Computed values

We ran DFT (r2SCAN) on Al3Ta in contact with a-SiO2 (remark: a learned potential made the glass) and found that its effective workfunction Φ_eff is 3.89 eV, its Φm,vac (separated metal slab) is 4.23 eV and its work per unit area to separate the interface without relaxation is 0.546 J m-2.
When Cd3Ti in contact with a-ZrO2 is calculated with DFT (r2SCAN) (remark: a learned potential made the glass; this method failed a lab check: effective work function on HfO₂), the effective workfunction Φ_eff is 3.84 eV.
When LaTl in contact with a-Al2O3 is calculated with DFT (r2SCAN) (remark: a learned potential made the glass; this method failed a lab check: effective work function on HfO₂), the effective workfunction Φ_eff is 3.40 eV.
When Al3Pb in contact with a-HfO2 is calculated with DFT (r2SCAN) (remark: a learned potential made the glass; this method failed a lab check: effective work function on HfO₂), the effective workfunction Φ_eff is 3.44 eV.
We ran DFT (r2SCAN) on TaTl on amorphous HfO2 (remark: a learned potential made the glass; this method failed a lab check: effective work function on HfO₂) and found that its effective workfunction Φ_eff is 3.98 eV.
We ran DFT (r2SCAN) on CuHf in contact with a-Al2O3 (remark: a learned potential made the glass; this method failed a lab check: effective work function on HfO₂) and found that its effective workfunction Φ_eff is 3.71 eV.
We ran DFT (r2SCAN) on LuZr on amorphous Al2O3 (remark: a learned potential made the glass; this method failed a lab check: effective work function on HfO₂) and found that its effective workfunction Φ_eff is 3.47 eV.
When CoTi in contact with a-ZrO2 is calculated with DFT (r2SCAN) (remark: a learned potential made the glass; this method failed a lab check: effective work function on HfO₂), the effective workfunction Φ_eff is 3.86 eV.
When MoPb in contact with a-SiO2 is calculated with DFT (r2SCAN) (remark: a learned potential made the glass), the effective workfunction Φ_eff is 4.04 eV, the Φm,vac (separated metal slab) is 4.06 eV and the work per unit area to separate the interface without relaxation is 0.052 J m-2.
We ran DFT (r2SCAN) on CdTi in contact with a-SiO2 (remark: a learned potential made the glass) and found that its effective workfunction Φ_eff is 3.83 eV, its Φm,vac (separated metal slab) is 3.86 eV and its work per unit area to separate the interface without relaxation is 0.346 J m-2.
When Mo3Sc on amorphous HfSiO4 is calculated with DFT (r2SCAN) (remark: a learned potential made the glass; this method failed a lab check: effective work function on HfO₂), the effective workfunction Φ_eff is 3.80 eV.
We ran DFT (r2SCAN) on AlRh on amorphous SiO2 (remark: a learned potential made the glass) and found that its effective workfunction Φ_eff is 4.19 eV, its Φm,vac (separated metal slab) is 4.39 eV and its work per unit area to separate the interface without relaxation is 0.656 J m-2.
When Ni3Zn in contact with a-ZrO2 is calculated with DFT (r2SCAN) (remark: a learned potential made the glass; this method failed a lab check: effective work function on HfO₂), the effective workfunction Φ_eff is 4.30 eV.
We ran DFT (r2SCAN) on AlSb on amorphous HfO2 (remark: a learned potential made the glass; this method failed a lab check: effective work function on HfO₂) and found that its effective workfunction Φ_eff is 3.45 eV.
When Tl3Pt in contact with a-SiO2 is calculated with DFT (r2SCAN) (remark: a learned potential made the glass), the effective workfunction Φ_eff is 3.73 eV, the Φm,vac (separated metal slab) is 3.60 eV and the work per unit area to separate the interface without relaxation is 0.138 J m-2.
We ran DFT (r2SCAN) on Ir in contact with a-ZrO2 (remark: a learned potential made the glass; this method failed a lab check: effective work function on HfO₂) and found that its effective workfunction Φ_eff is 4.80 eV.
We ran DFT (r2SCAN) on AlGa on amorphous SiO2 (remark: a learned potential made the glass) and found that its effective workfunction Φ_eff is 4.05 eV, its Φm,vac (separated metal slab) is 4.15 eV and its work per unit area to separate the interface without relaxation is 0.650 J m-2.
When GaIn in contact with a-Al2O3 is calculated with DFT (r2SCAN) (remark: a learned potential made the glass; this method failed a lab check: effective work function on HfO₂), the effective workfunction Φ_eff is 3.96 eV.
We ran DFT (r2SCAN) on TiSi3 in contact with a-HfO2 (remark: a learned potential made the glass; this method failed a lab check: effective work function on HfO₂) and found that its effective workfunction Φ_eff is 3.82 eV.
We ran DFT (r2SCAN) on PtRu in contact with a-Al2O3 (remark: a learned potential made the glass; this method failed a lab check: effective work function on HfO₂) and found that its effective workfunction Φ_eff is 4.89 eV.
We ran DFT (r2SCAN) on CdNi in contact with a-HfO2 (remark: a learned potential made the glass; this method failed a lab check: effective work function on HfO₂) and found that its effective workfunction Φ_eff is 3.84 eV.
When SnSr in contact with a-HfO2 is calculated with DFT (r2SCAN) (remark: a learned potential made the glass; this method failed a lab check: effective work function on HfO₂), the effective workfunction Φ_eff is 3.23 eV.
We ran DFT (r2SCAN) on Os3Au in contact with a-SiO2 (remark: a learned potential made the glass) and found that its effective workfunction Φ_eff is 4.53 eV, its Φm,vac (separated metal slab) is 4.76 eV and its work per unit area to separate the interface without relaxation is 0.248 J m-2.
We ran DFT (r2SCAN) on ScZr on amorphous HfO2 (remark: a learned potential made the glass; this method failed a lab check: effective work function on HfO₂) and found that its effective workfunction Φ_eff is 3.40 eV.
We ran DFT (r2SCAN) on AgCa in contact with a-HfO2 (remark: a learned potential made the glass; this method failed a lab check: effective work function on HfO₂) and found that its effective workfunction Φ_eff is 3.30 eV.
We ran DFT (r2SCAN) on Ti3Sn in contact with a-Al2O3 (remark: a learned potential made the glass; this method failed a lab check: effective work function on HfO₂) and found that its effective workfunction Φ_eff is 3.63 eV.
We ran DFT (r2SCAN) on Au3Zr on amorphous ZrO2 (remark: a learned potential made the glass; this method failed a lab check: effective work function on HfO₂) and found that its effective workfunction Φ_eff is 4.01 eV.
When Os3Mg in contact with a-ZrO2 is calculated with DFT (r2SCAN) (remark: a learned potential made the glass; this method failed a lab check: effective work function on HfO₂), the effective workfunction Φ_eff is 3.77 eV.
We ran DFT (r2SCAN) on Sr in contact with a-ZrO2 (remark: a learned potential made the glass; this method failed a lab check: effective work function on HfO₂) and found that its effective workfunction Φ_eff is 3.56 eV.
When Sb3Pt in contact with a-Al2O3 is calculated with DFT (r2SCAN) (remark: a learned potential made the glass; this method failed a lab check: effective work function on HfO₂), the effective workfunction Φ_eff is 4.70 eV.
When MoPt in contact with a-Al2O3 is calculated with DFT (r2SCAN) (remark: a learned potential made the glass; this method failed a lab check: effective work function on HfO₂), the effective workfunction Φ_eff is 4.65 eV.
When Ru3W in contact with a-HfSiO4 is calculated with DFT (r2SCAN) (remark: a learned potential made the glass; this method failed a lab check: effective work function on HfO₂), the effective workfunction Φ_eff is 4.55 eV.